Computed values

marcasite-type copper diselenide, (100) face, d_slab = 10.0 Å | r²SCAN+rVV10 | average DOS within approximately ±0.2 eV of the Fermi level 0.560 states/eV per atom
zirconium nitride [P6_3/mmc] | PBEsol | average DOS within approximately ±0.2 eV of the Fermi level 0.273 states/eV per atom
beryllium [P6_3/mmc], (11-20) face, d_slab = 13.6 Å | PBE | average DOS within approximately ±0.2 eV of the Fermi level 0.083 states/eV per atom
TaW [C2/m] | r2SCAN | average DOS within approximately ±0.2 eV of the Fermi level 0.647 states/eV per atom
STeTi [P3m1], sheet, 1 layer thick | r²SCAN+D3(BJ) | average DOS within approximately ±0.2 eV of the Fermi level 0.301 states/eV per atom
Pd2SnGe [Pmn21], (100) surface, 3.6 Å film | LDA (remark: doubtful) | average DOS within approximately ±0.2 eV of the Fermi level 0.773 states/eV per atom
FeNiB2 [P21/m], (010) surface, 10.6 Å film | PBEsol (remark: doubtful) | average DOS within approximately ±0.2 eV of the Fermi level 0.444 states/eV per atom
silver indium selenide [P4/nmm], (100) face, d_slab = 5.9 Å | r2SCAN | average DOS within approximately ±0.2 eV of the Fermi level 0.590 states/eV per atom
4Hb-tantalum diselenide, sheet, number of layers: 5 | PBE+D3(BJ) | average DOS within approximately ±0.2 eV of the Fermi level 0.579 states/eV per atom
L12 Ag3In, (111) face, d_slab = 14.7 Å | PBE (remark: doubtful) | average DOS within approximately ±0.2 eV of the Fermi level 0.448 states/eV per atom
AlCo2Cu2 [Imm2], (110) face, d_slab = 8.3 Å | rVV10 | average DOS within approximately ±0.2 eV of the Fermi level 0.747 states/eV per atom | spin polarisation in the vicinity of the Fermi level -47.34 % | highest spin moment of any atom 1.554 μB
Pt2Si [P-62m], (10-10) surface, 5.6 Å film | vdW-DF2 | average DOS within approximately ±0.2 eV of the Fermi level 0.410 states/eV per atom
RuRh [R-3m], (11-20) surface, 4.0 Å film | PBEsol | average DOS within approximately ±0.2 eV of the Fermi level 1.489 states/eV per atom
Ni3Fe [Pmmn] | r2SCAN | average DOS within approximately ±0.2 eV of the Fermi level 0.696 states/eV per atom | spin polarisation in the vicinity of the Fermi level -62.29 % | highest spin moment of any atom 3.048 μB [experiment: Ni3Fe (Cu3Au type (L1_2), Pm-3m): ordered moment = 2.97 μB (for Fe, 298 K, neutron diffraction and magnetization)]
Ag2Sc [I4/mmm] | PBE | average DOS within approximately ±0.2 eV of the Fermi level 0.425 states/eV per atom | average vF 4.954 10⁵ m/s
AlZn [R-3m], (11-20) face, d_slab = 5.7 Å | PBE (remark: doubtful: the k-mesh, or the interpolation on it, may be too coarse) | average DOS within approximately ±0.2 eV of the Fermi level 0.331 states/eV per atom
AuCdSn8 [C222] | PBEsol (remark: doubtful) | average DOS within approximately ±0.2 eV of the Fermi level 0.348 states/eV per atom
AgSc, (110) film, ~7 Å thick | PBE | average DOS within approximately ±0.2 eV of the Fermi level 1.214 states/eV per atom
ordered NiGe0.5Si0.5 [P2_1/m], (010) face, d_slab = 3.4 Å | PBE (remark: doubtful) | average DOS within approximately ±0.2 eV of the Fermi level 0.323 states/eV per atom
NaAu2CdGe2 [Imm2], (100) surface, 8.6 Å film | PBE (remark: doubtful) | average DOS within approximately ±0.2 eV of the Fermi level 0.327 states/eV per atom
Cr3Si [Fm-3m], (110) surface, 4.0 Å film | PBEsol (remark: doubtful) | average DOS within approximately ±0.2 eV of the Fermi level 0.830 states/eV per atom | spin polarisation in the vicinity of the Fermi level 31.85 % | highest spin moment of any atom 1.558 μB
BaHfZn2 [P4/mmm] | PBE | average DOS within approximately ±0.2 eV of the Fermi level 0.658 states/eV per atom | average vF 4.017 10⁵ m/s
Fe3Mn2 [C2/m], (100) face, d_slab = 10.4 Å | LDA (remark: doubtful) | average DOS within approximately ±0.2 eV of the Fermi level 1.635 states/eV per atom
Ag2CuSn [Pmn21], (100) surface, 4.6 Å film | optB88-vdW | average DOS within approximately ±0.2 eV of the Fermi level 0.489 states/eV per atom